Simulation summary

Compound & Case & Functional & Remark & Result \\
\hline
gaseous GaCl(NH3) & name: amminechlorogallium & ωB97M-V without VV10//ωB97X-D3(BJ) & - & dipole moment 4.49 D \\
arsenic–molybdenum neutral-atom pair in isolation & lowest-lying state found, taken as positive with the positive pole at Mo & scalar-relativistic r2SCAN & - & dipole moment (1.3 Å apart) -1.37 D; dipole moment (1.4 Å apart) -0.24 D; dipole moment (1.5 Å apart) 0.59 D; dipole moment (1.6 Å apart) 1.25 D; dipole moment (1.8 Å apart) 2.24 D; dipole moment (2 Å apart) 2.91 D \\
gaseous BO & name: boron monoxide & ωB97M-V without VV10//ωB97X-D3(BJ) & - & dipole moment 2.46 D \\
gaseous InBr3(CO) & - & PBE0-D3(BJ) & - & dipole moment 2.30 D; HOMO energy -8.47 eV; computed HOMO-LUMO gap 5.98 eV; zero-point energy 23.1 kJ/mol; standard entropy at 298 K 439 J/(mol K); harmonic wavenumber of the strongest infrared band 2292 cm-1 \\
gaseous Rh(Me-amd)3 & Me-amd: N,N'-dimethylacetamidinato & PBE0-D3(BJ) & - & dipole moment 0.24 D; HOMO energy -4.59 eV; computed HOMO-LUMO gap 4.32 eV; zero-point energy 1033.8 kJ/mol; standard entropy at 298 K 742 J/(mol K); harmonic wavenumber of the strongest infrared band 1637 cm-1 \\
gaseous WCl5(NEt2) & - & PBE0-D3(BJ) & - & dipole moment 5.97 D; HOMO energy -7.93 eV; computed HOMO-LUMO gap 3.45 eV; zero-point energy 385.5 kJ/mol; standard entropy at 298 K 540 J/(mol K); harmonic wavenumber of the strongest infrared band 357 cm-1 \\
an isolated pair of neutral C and K atoms & lowest electronic state found, positive if the K end is positive & scalar-relativistic r2SCAN & - & dipole moment (0.8 Å apart) 1.70 D; dipole moment (0.9 Å apart) 2.73 D; dipole moment (1 Å apart) 3.72 D; dipole moment (1.1 Å apart) 4.53 D; dipole moment (1.2 Å apart) 5.11 D; dipole moment (1.3 Å apart) 5.47 D \\
chromium–lead neutral-atom pair in isolation & lowest-lying state found, taken as positive with the positive pole at Pb & scalar-relativistic r2SCAN & - & dipole moment (1.3 Å apart) -2.02 D; dipole moment (1.4 Å apart) -1.98 D; dipole moment (1.5 Å apart) -0.65 D; dipole moment (1.6 Å apart) -0.97 D; dipole moment (1.8 Å apart) -1.56 D; dipole moment (2 Å apart) -2.01 D \\
gaseous Si(SiH3)(NMe2)3 & - & PBE0-D3(BJ) & - & dipole moment 1.56 D; HOMO energy -5.96 eV; computed HOMO-LUMO gap 5.67 eV; zero-point energy 718.0 kJ/mol; standard entropy at 298 K 556 J/(mol K); harmonic wavenumber of the strongest infrared band 1017 cm-1 \\
gaseous MoCp(CO)(NO) & - & ωB97X-V & - & dipole moment 4.11 D \\
magnesium–technetium neutral-atom pair in isolation & lowest-lying state found, taken as positive with the positive pole at Tc & scalar-relativistic r2SCAN & - & dipole moment (1.1 Å apart) -0.43 D; dipole moment (1.2 Å apart) -0.21 D; dipole moment (1.3 Å apart) 0.02 D; dipole moment (1.4 Å apart) 1.34 D; dipole moment (1.5 Å apart) 0.47 D; dipole moment (1.6 Å apart) 0.37 D \\
beryllium–aluminum neutral-atom pair in isolation & lowest-lying state found, taken as positive with the positive pole at Al & scalar-relativistic r2SCAN & - & dipole moment (2 Å apart) -0.30 D; dipole moment (2.2 Å apart) -0.25 D \\
gaseous Al2(C7H17N2)2H4 (C7H17N2 has SMILES CN(C)CC(C)(C)C[NH-]) & from the crystal with space group P21/c, 2 formula units per primitive cell, hypothetical packing copied from the Ga analogue & rev-vdW-DF2 & - & dipole moment 0.00 D; mean Al-N bond length 2.000 Å \\
gaseous Mo(SiH3)I3 & - & ωB97X-D3(BJ) & - & dipole moment 0.75 D \\
gaseous Ni(dmap)2 & dmap: 1-dimethylamino-2-propoxide & PBE0-D3(BJ) & a ground state's spin is unsure & dipole moment 0.37 D; HOMO energy -5.26 eV; computed HOMO-LUMO gap 5.01 eV; zero-point energy 911.9 kJ/mol; standard entropy at 298 K 545 J/(mol K) \\
gaseous SeH(OSiMe3) & - & PBE0-D3(BJ) & - & dipole moment 1.34 D; HOMO energy -6.54 eV; computed HOMO-LUMO gap 5.40 eV; zero-point energy 322.2 kJ/mol; standard entropy at 298 K 425 J/(mol K); harmonic wavenumber of the strongest infrared band 861 cm-1 \\
gaseous GaC7H17O2, the monomer of Ga2(mmp)2(Me)4 & from the crystal with space group P21/c, 2 formula units per primitive cell, hypothetical packing copied from the In analogue & rev-vdW-DF2 & - & dipole moment 3.71 D; lowest harmonic wavenumber 30 cm-1 \\
gaseous B(allyl)Cl2 & name: (allyl)dichloroborane & ωB97M-V without VV10//ωB97X-D3(BJ) & - & dipole moment 1.13 D \\
silver–mercury neutral-atom pair in isolation & lowest-lying state found, taken as positive with the positive pole at Hg & scalar-relativistic r2SCAN & - & dipole moment (1.5 Å apart) 0.61 D; dipole moment (1.6 Å apart) 0.61 D; dipole moment (1.8 Å apart) 0.61 D; dipole moment (2 Å apart) 0.58 D; dipole moment (2.2 Å apart) 0.54 D; dipole moment (2.4 Å apart) 0.52 D \\
gaseous Mo(CO)3 & - & PBE0-D3(BJ) & - & dipole moment 6.35 D; HOMO energy -6.49 eV; computed HOMO-LUMO gap 4.13 eV; zero-point energy 66.9 kJ/mol; standard entropy at 298 K 348 J/(mol K); harmonic wavenumber of the strongest infrared band 1985 cm-1 \\
an isolated pair of neutral Te and Ir atoms & lowest electronic state found, positive if the Ir end is positive & scalar-relativistic r2SCAN & - & dipole moment (0.4 Å apart) 0.39 D; dipole moment (0.45 Å apart) 0.51 D; dipole moment (0.5 Å apart) 1.25 D; dipole moment (0.6 Å apart) -1.87 D; dipole moment (0.7 Å apart) -3.79 D; dipole moment (0.8 Å apart) -3.81 D \\
oxygen–cesium neutral-atom pair in isolation & lowest-lying state found, taken as positive with the positive pole at Cs & scalar-relativistic r2SCAN & - & dipole moment (1.8 Å apart) 4.19 D; dipole moment (2 Å apart) 5.45 D \\
gaseous Pd(tfac)2 & tfac: trifluoroacetylacetonato & PBE0-D3(BJ) & - & dipole moment 0.15 D; HOMO energy -7.05 eV; computed HOMO-LUMO gap 4.87 eV; zero-point energy 477.4 kJ/mol; standard entropy at 298 K 634 J/(mol K); harmonic wavenumber of the strongest infrared band 1664 cm-1 \\
tungsten–rhenium neutral-atom pair in isolation & lowest-lying state found, taken as positive with the positive pole at Re & scalar-relativistic r2SCAN & - & dipole moment (0.45 Å apart) -0.47 D; dipole moment (0.5 Å apart) -0.46 D; dipole moment (0.6 Å apart) -0.53 D; dipole moment (0.7 Å apart) -3.77 D; dipole moment (0.8 Å apart) -1.27 D; dipole moment (0.9 Å apart) -0.40 D \\
gaseous Mo(PhEt)(CO)2 & name: dicarbonyl(ethylbenzene)molybdenum & ωB97M-V without VV10//ωB97X-D3(BJ) & - & dipole moment 4.11 D \\
gaseous Al(dmamp)3 & dmamp: 1-dimethylamino-2-methyl-2-propoxo & PBE0-D3(BJ) & - & dipole moment 1.01 D; HOMO energy -5.78 eV; computed HOMO-LUMO gap 5.54 eV; zero-point energy 1584.8 kJ/mol; standard entropy at 298 K 785 J/(mol K); harmonic wavenumber of the strongest infrared band 1191 cm-1 \\
gaseous RhH2Cl(PF3) & - & ωB97X-D3(BJ) & - & dipole moment 3.62 D \\
gaseous ZnEt2(PMe3) & - & PBE0-D3(BJ) & - & dipole moment 3.88 D; HOMO energy -5.85 eV; computed HOMO-LUMO gap 5.48 eV; zero-point energy 635.8 kJ/mol; standard entropy at 298 K 538 J/(mol K); harmonic wavenumber of the strongest infrared band 3064 cm-1 \\
antimony–gold neutral-atom pair in isolation & lowest-lying state found, taken as positive with the positive pole at Au & scalar-relativistic r2SCAN & - & dipole moment (0.9 Å apart) -2.36 D; dipole moment (1 Å apart) -1.22 D; dipole moment (1.1 Å apart) -0.05 D; dipole moment (1.2 Å apart) -1.03 D; dipole moment (1.3 Å apart) -0.87 D; dipole moment (1.4 Å apart) -0.27 D \\
gaseous AsH2(NMe2) & name: (dimethylamino)arsine & ωB97M-V without VV10//ωB97X-D3(BJ) & - & dipole moment 0.77 D \\
gaseous Rh(EtCp)(chd) & chd: 1,3-cyclohexadiene & PBE0-D3(BJ) & - & dipole moment 0.27 D; HOMO energy -5.47 eV; computed HOMO-LUMO gap 5.24 eV; zero-point energy 698.4 kJ/mol; standard entropy at 298 K 474 J/(mol K) \\
gaseous Pb(OH)4 & - & PBE0-D3(BJ) & - & dipole moment 0.01 D; HOMO energy -8.97 eV; computed HOMO-LUMO gap 5.71 eV; zero-point energy 135.9 kJ/mol; standard entropy at 298 K 398 J/(mol K); harmonic wavenumber of the strongest infrared band 3863 cm-1 \\